Formula	System	Functional	Remark	Oxygen K-edge XAS onset (0.25 Mb cross-section threshold) [eV]	Centroid energy of the O K-edge absorption spectrum between 528 and 548 eV [eV]	O K-edge NEXAFS peak position (1st of 3) [eV]	O K-edge photoabsorption peak location (no. 2 of 3) [eV]	Oxygen K-edge NEXAFS peak position (3rd peak out of 3) [eV]
non-crystalline In–Ga–Zn oxide with [In]:[Ga]:[Zn] = 4:1:1	O atom (neighbours Zn at 1.90 Å (which has 4 O), Zn at 1.94 Å (4 O), In at 2.07 Å (5 O)), quenched structure 6, no defects, broadening of 1 eV, energy axis shifted so the ZnO peak matches experiment	r²SCAN with a full core hole	such values missed their lab check; a learned potential made the glass	531.35	538.57	534.3	537.2	544.8